Simulation summary

the reaction Rh(cod)(Cp)* → Rh(cyclo[CCH2CH2CHCHCH2CH2CH])(Cp)* + H* on Rh(211) precovered with 7.9 O per nm² (1.78 nm² cell, cod: 1,5-cyclooctadiene) was studied in rev-vdW-DF2 (remark: this method missed its lab check on clean surfaces' barriers; the surface itself rearranges; the layer rearranges into a higher form than its reference, and a lower one may exist; an adsorbate's ring lies on the surface, and has nearly left its metal; the barrier may be too high, as the path starts above the reactants' lowest state), where its intrinsic activation energy of the surface step, from the adsorbed reactant equals 0.93 eV.

Within RPBE//rev-vdW-DF2, the formation of CHOH* and O* from HCOOH* on the Ru(101̄5) slab with EtCp preadsorbed at a surface density of 1.8 nm⁻² (in-plane cell area 1.69 nm²) (remark: an adsorbed state may be short-lived) is found to have an intrinsic activation energy of the surface step, from the adsorbed reactant of 0.99 eV.

Within optB88-vdW//rev-vdW-DF2, the reaction IrCp(CO)2* → IrCp(CO)* + CO* on Ir(111) precovered with 1.2 (Cp) per nm² (in-plane cell area 1.61 nm²) (remark: the same calculation in rev-vdW-DF2 missed its lab check on clean surfaces' barriers; an adsorbate's ring lies on the surface, and has nearly left its metal) is found to have an intrinsic activation energy of the surface step, from the adsorbed reactant of 0.40 eV.

the bond-breaking step HCOOH* → CHOH* + oxygen adatom on molybdenum (110) with a preadsorbed CH₂CHCHCH₂ density of 1.8 nm⁻² (in-plane cell area 1.12 nm²) was studied in rev-vdW-DF2 (remark: this method missed its lab check on clean surfaces' barriers; the layer has a lower arrangement that the search missed; the barrier may be too high, as the path starts above the reactants' lowest state), where its intrinsic activation energy of the surface step, from the adsorbed reactant equals 0.43 eV, its reverse activation energy relative to the separately adsorbed products equals 1.66 eV and its transition-state destabilization relative to the clean surface, both energies referenced to the gas (positive = less stable) equals 0.12 eV.